DFT results

Task: estimate the r2SCAN result for a Zn atom (bonded to 4 O; 3.46 Å from the defect) at an O vacancy (charge 0; the missing O was bonded to 2 Ga and 1 Zn; nearest metals Ga at 1.5 Å, Ga at 1.6 Å, Zn at 2.4 Å, Ga at 3.3 Å and Zn at 3.5 Å) in In-Ga-Zn oxide (amorphous, 1:3:6 metal atomic ratio) (remark: not checked against measurements; a learned potential made the glass; with the core hole its sign may differ).
Answer: Zn 1s binding energy shift without final-state effects, relative to the Zn average in the defect-free film 0.13 eV and defect-induced initial-state shift in the Zn 1s binding energy of the same atom 0.35 eV

Task: estimate the r2SCAN result for a Zn atom (bonded to 4 O; to 5 O without the defect; 3.31 Å from the defect) at interstitial H (charge -1; as a hydroxyl; nearest metals Zn at 2.5 Å, Zn at 2.7 Å, In at 2.7 Å, In at 3.0 Å and In at 3.0 Å) in amorphous indium-zinc oxide (2:1 In:Zn) (remark: not checked against measurements; a learned potential made the glass; the structure isn't a minimum in HSE06; it may ionize in a larger cell; metals trap two of the electrons, and in HSE06 such forms are almost never as stable as charge +1; includes a lasting rearrangement of the glass; without the cell's charged background, about 0.2 eV higher per unit of positive charge; with the core hole its sign may differ).
Answer: Zn 1s binding energy shift without final-state effects, relative to the Zn average in the defect-free film -0.06 eV and defect-induced initial-state shift in the Zn 1s binding energy of the same atom 0.04 eV

Q: What does r2SCAN give for a Zn atom (bonded to 5 O; to 4 O without the defect; 3.83 Å from the defect) at an O vacancy (charge +2; the missing O was bonded to 4 Zn; nearest metals Zn at 1.6 Å, Zn at 1.9 Å, Zn at 2.2 Å, Zn at 2.5 Å and Zn at 3.1 Å) in amorphous gallium-zinc oxide (1:5 Ga:Zn) (remark: not checked against measurements; a learned potential made the glass; includes a lasting rearrangement of the glass; without the cell's charged background, about 0.2 eV higher per unit of positive charge; with the core hole its sign may differ)?
A: The Zn 1s binding energy shift without final-state effects, relative to the Zn average in the defect-free film is -0.10 eV and the defect-induced initial-state shift in the Zn 1s binding energy of the same atom is 0.07 eV.

Q: What does r2SCAN give for a Zn atom (bonded to 4 O; 4.00 Å from the defect) at interstitial H (charge +1; as a hydroxyl; nearest metals In at 2.6 Å, In at 2.7 Å, In at 2.8 Å, In at 2.9 Å and Ga at 3.1 Å) in In-Ga-Zn oxide (amorphous, 4:2:3 metal atomic ratio) (remark: not checked against measurements; a learned potential made the glass; without the cell's charged background, about 0.2 eV higher per unit of positive charge; with the core hole its sign may differ)?
A: The Zn 1s binding energy shift without final-state effects, relative to the Zn average in the defect-free film is 0.14 eV and the defect-induced initial-state shift in the Zn 1s binding energy of the same atom is 0.03 eV.

Q: What does r2SCAN give for a Zn atom (bonded to 3 O; to 4 O without the defect; 2.82 Å from the defect) at an O vacancy with one H 3.7 Å away (charge -1; as H on metal; the missing O was bonded to 4 Zn; the metals nearest to the vacant site are Zn at 1.3 Å, Zn at 1.7 Å, Zn at 1.7 Å, Zn at 2.8 Å and In at 3.3 Å) in amorphous indium-zinc oxide (1:3 In:Zn) (remark: not checked against measurements; a learned potential made the glass; it may ionize in a larger cell; metals trap two of the electrons, and in HSE06 such forms are almost never as stable as charge +1; includes a lasting rearrangement of the glass; without the cell's charged background, about 0.2 eV higher per unit of positive charge; with the core hole its sign may differ)?
A: The Zn 1s binding energy shift without final-state effects, relative to the Zn average in the defect-free film is 0.20 eV and the defect-induced initial-state shift in the Zn 1s binding energy of the same atom is 0.50 eV.

Q: What does r2SCAN give for a Zn atom (neighbours O at 1.93, 1.94, 1.97 and 2.09 Å; nearest metal Zn at 2.97 Å; 2.36 Å from the defect) at interstitial H (charge +1; as a hydroxyl; nearest metals Zn at 2.4 Å, Zn at 2.6 Å, Zn at 2.6 Å, Zn at 2.8 Å and Zn at 2.9 Å) in amorphous indium-zinc oxide (1:5 In:Zn) (remark: not checked against measurements; a learned potential made the glass; includes a lasting rearrangement of the glass; without the cell's charged background, about 0.2 eV higher per unit of positive charge; with the core hole its sign may differ)?
A: The Zn 1s binding energy shift without final-state effects, relative to the Zn average in the defect-free film is -0.09 eV and the defect-induced initial-state shift in the Zn 1s binding energy of the same atom is -0.54 eV.

Q: What does r2SCAN give for a Zn atom (bonded to 5 O; 3.92 Å from the defect) at an O vacancy with one H 2.1 Å away (charge -1; as H on metal; the missing O was bonded to 1 In and 3 Zn; the metals nearest to the vacant site are Zn at 1.6 Å, Zn at 1.9 Å, In at 2.0 Å, Zn at 2.7 Å and Zn at 3.3 Å) in In-Ga-Zn oxide (amorphous, 3:1:1 metal atomic ratio) (remark: not checked against measurements; a learned potential made the glass; it may ionize in a larger cell; metals trap two of the electrons, and in HSE06 such forms are almost never as stable as charge +1; without the cell's charged background, about 0.2 eV higher per unit of positive charge; with the core hole its sign may differ)?
A: The Zn 1s binding energy shift without final-state effects, relative to the Zn average in the defect-free film is -0.22 eV and the defect-induced initial-state shift in the Zn 1s binding energy of the same atom is 0.04 eV.

Task: estimate the r2SCAN result for a Zn atom (bonded to 4 O; 3.99 Å from the defect) at an O vacancy with one H 2.6 Å away (charge -1; as H on metal; the missing O was bonded to 2 In and 1 Zn; the metals nearest to the vacant site are Zn at 1.7 Å, In at 1.7 Å, In at 1.9 Å, In at 3.2 Å and Zn at 3.7 Å) in amorphous indium-zinc oxide (1:2 In:Zn) (remark: not checked against measurements; a learned potential made the glass; metals trap two of the electrons, and in HSE06 such forms are almost never as stable as charge +1; without the cell's charged background, about 0.2 eV higher per unit of positive charge; with the core hole its sign may differ).
Answer: Zn 1s binding energy shift without final-state effects, relative to the Zn average in the defect-free film 0.10 eV and defect-induced initial-state shift in the Zn 1s binding energy of the same atom 0.01 eV

Q: What does r2SCAN give for a Zn atom (bonded to 4 O; 3.51 Å from the defect) at interstitial H (charge -1; as H on metal; nearest metals Zn at 1.7 Å, Zn at 1.9 Å, In at 2.3 Å, Zn at 2.5 Å and Zn at 3.1 Å) in In-Ga-Zn oxide (amorphous, 5:1:6 metal atomic ratio) (remark: not checked against measurements; a learned potential made the glass; usually not the lowest form at this charge; includes a lasting rearrangement of the glass; without the cell's charged background, about 0.2 eV higher per unit of positive charge; with the core hole its sign may differ)?
A: The Zn 1s binding energy shift without final-state effects, relative to the Zn average in the defect-free film is -0.50 eV and the defect-induced initial-state shift in the Zn 1s binding energy of the same atom is -0.13 eV.

Q: What does r2SCAN give for a Zn atom (neighbours O at 1.85, 1.87 and 1.96 Å; nearest metal Zn at 2.94 Å; 2.37 Å from the defect) at an O vacancy (charge +2; the missing O was bonded to 4 Zn; nearest metals Zn at 1.9 Å, Zn at 2.2 Å, Zn at 2.4 Å, Zn at 2.7 Å and Zn at 2.9 Å) in In-Ga-Zn oxide (amorphous, 1:1:2 metal atomic ratio) (remark: not checked against measurements; a learned potential made the glass; without the cell's charged background, about 0.2 eV higher per unit of positive charge; with the core hole its sign may differ)?
A: The Zn 1s binding energy shift without final-state effects, relative to the Zn average in the defect-free film is 0.72 eV and the defect-induced initial-state shift in the Zn 1s binding energy of the same atom is 0.81 eV.

Q: What does r2SCAN give for a Zn atom (bonded to 4 O; 2.95 Å from the defect) at an O vacancy holding two H (charge +2; as one H on metal and a hydroxyl; the missing O was bonded to 3 In; nearest metals In at 1.9 Å, In at 2.3 Å, In at 2.7 Å, Zn at 3.3 Å and Zn at 3.4 Å) in amorphous In-Zn oxide (In:Zn = 1:1) (remark: not checked against measurements; a learned potential made the glass; includes a lasting rearrangement of the glass; without the cell's charged background, about 0.2 eV higher per unit of positive charge; with the core hole its sign may differ)?
A: The Zn 1s binding energy shift without final-state effects, relative to the Zn average in the defect-free film is 0.26 eV and the defect-induced initial-state shift in the Zn 1s binding energy of the same atom is 0.06 eV.

Q: What does r2SCAN give for a Zn atom (bonded to 4 O; 2.70 Å from the defect) at interstitial H (charge -1; as a hydroxyl; nearest metals Ga at 2.4 Å, Ga at 2.7 Å, Ga at 2.7 Å, Zn at 2.7 Å and Zn at 2.7 Å) in In-Ga-Zn oxide (amorphous, 1:3:2 metal atomic ratio) (remark: not checked against measurements; a learned potential made the glass; metals trap two of the electrons, and in HSE06 such forms are almost never as stable as charge +1; includes a lasting rearrangement of the glass; without the cell's charged background, about 0.2 eV higher per unit of positive charge; with the core hole its sign may differ)?
A: The Zn 1s binding energy shift without final-state effects, relative to the Zn average in the defect-free film is -0.33 eV and the defect-induced initial-state shift in the Zn 1s binding energy of the same atom is 0.08 eV.

Q: What does r2SCAN give for a Zn atom (bonded to 4 O; 2.96 Å from the defect) at interstitial H (charge -1; as H on metal; nearest metals Ga at 1.6 Å, In at 1.9 Å, Zn at 2.7 Å, Zn at 3.0 Å and Ga at 3.2 Å) in In-Ga-Zn oxide (amorphous, 2:1:3 metal atomic ratio) (remark: not checked against measurements; a learned potential made the glass; usually not the lowest form at this charge; without the cell's charged background, about 0.2 eV higher per unit of positive charge; with the core hole its sign may differ)?
A: The Zn 1s binding energy shift without final-state effects, relative to the Zn average in the defect-free film is -0.25 eV and the defect-induced initial-state shift in the Zn 1s binding energy of the same atom is -0.14 eV.

Task: estimate the r2SCAN result for a Zn atom (bonded to 5 O; 2.74 Å from the defect) at an O vacancy (charge +2; the missing O was bonded to 1 In, 1 Ga and 1 Zn; nearest metals In at 2.2 Å, Ga at 2.5 Å, Zn at 2.7 Å, Zn at 2.7 Å and In at 3.5 Å) in In-Ga-Zn oxide (amorphous, 3:2:1 metal atomic ratio) (remark: not checked against measurements; a learned potential made the glass; without the cell's charged background, about 0.2 eV higher per unit of positive charge; with the core hole its sign may differ).
Answer: Zn 1s binding energy shift without final-state effects, relative to the Zn average in the defect-free film 0.45 eV and defect-induced initial-state shift in the Zn 1s binding energy of the same atom 0.24 eV

Task: estimate the r2SCAN result for a Zn atom (bonded to 4 O; 3.78 Å from the defect) at interstitial H (charge -1; as a hydroxyl; nearest metals Zn at 2.4 Å, In at 2.5 Å, Zn at 2.6 Å, Zn at 3.0 Å and In at 3.0 Å) in In-Ga-Zn oxide (amorphous, 2:1:2 metal atomic ratio) (remark: not checked against measurements; a learned potential made the glass; it may ionize in a larger cell; metals trap two of the electrons, and in HSE06 such forms are almost never as stable as charge +1; includes a lasting rearrangement of the glass; without the cell's charged background, about 0.2 eV higher per unit of positive charge; with the core hole its sign may differ).
Answer: Zn 1s binding energy shift without final-state effects, relative to the Zn average in the defect-free film -0.05 eV and defect-induced initial-state shift in the Zn 1s binding energy of the same atom 0.10 eV

Q: What does r2SCAN give for a Zn atom (bonded to 5 O and 1 H; to 4 O without the defect; 1.80 Å from the defect) at interstitial H (charge -1; as H on metal; nearest metals Zn at 1.6 Å, Zn at 1.8 Å, Ga at 3.1 Å, Ga at 3.2 Å and Zn at 3.3 Å) in amorphous gallium-zinc oxide (1:1 Ga:Zn) (remark: not checked against measurements; a learned potential made the glass; usually not the lowest form at this charge; without the cell's charged background, about 0.2 eV higher per unit of positive charge; with the core hole its sign may differ)?
A: The Zn 1s binding energy shift without final-state effects, relative to the Zn average in the defect-free film is 0.20 eV and the defect-induced initial-state shift in the Zn 1s binding energy of the same atom is 0.10 eV.